Calculated properties

InGaZnO4 with an amorphous structure, O atom (bonded to 3 Ga; 2.68 Å from the defect) at an O vacancy holding one H (charge -1; as H on metal; the missing O was bonded to 1 In, 2 Ga and 1 Zn; nearest metals Zn at 1.8 Å, Ga at 2.2 Å, Ga at 2.4 Å, In at 2.5 Å and Ga at 2.9 Å) by HSE06 on r²SCAN geometries (remark: such values missed their lab check; a learned potential made the glass; it may ionize in a larger cell; metals trap two of the electrons, and in HSE06 such forms are almost never as stable as charge +1; includes a lasting rearrangement of the glass) => oxygen-17 quadrupolar coupling C_Q 5.86 MHz